First-principles data

1. alpha-quartz germanium dioxide (P3_121), complex formed by Al incorporated on the Ge sublattice and Si incorporated on the Ge sublattice (Al_Ge–Si_Ge), charge state +1, total spin 1, approximate point group C1: DD-PBE0 on HSE06 geometries net spin on all the Al atoms -0.02 electrons, net spin on all the Ge atoms -0.01 electrons, net spin on all the O atoms 2.04 electrons, net spin on all the Si atoms -0.01 electrons
2. wurtzite AlN (P63mc), Hf on Al's site next to interstitial H, charge +1, spin 1/2, about Cs symmetry: DD-PBE0 on HSE06 geometries (remark: this charge is never the stable one) net spin on all the Al atoms 0.06 electrons, net spin on all the H atoms 0.50 electrons, net spin on all the Hf atoms 0.02 electrons, net spin on all the N atoms 0.42 electrons
3. sapphire (alumina), complex formed by C incorporated on the Al sublattice and Zr incorporated on the Al sublattice (C_Al–Zr_Al), -1 charge state, S = 1/2, symmetry close to C1: HSE (remark: this charge is never the stable one) net spin on all the Al atoms 0.02 electrons, net spin on all the C atoms 0.69 electrons, net spin on all the O atoms 0.20 electrons, net spin on all the Zr atoms 0.08 electrons
4. HZO (HfZrO4) (Pc), complex formed by Al incorporated on the Zr sublattice and the O vacancy (Al_Zr–V_O), polar o-phase, (001) planes stacked Hf/Zr/Hf/Zr, q = 0, spin state S = 1/2, O site with a first shell of 2 Hf + 2 Zr at d_avg = 2.19 Å, local symmetry ~C1: HSE net spin on all the Al atoms 0.00 electrons, net spin on all the Hf atoms 0.32 electrons, net spin on all the O atoms 0.31 electrons, net spin on all the Zr atoms 0.37 electrons
5. diamond (carbon), complex formed by Al on a lattice site and Be on a lattice site (Al_C–Be_C), charge q = +1, electron spin 1, symmetry ≈ C_3v: DD-PBE0 on HSE06 geometries net spin on all the Al atoms 0.09 electrons, net spin on all the Be atoms 0.02 electrons, net spin on all the C atoms 1.89 electrons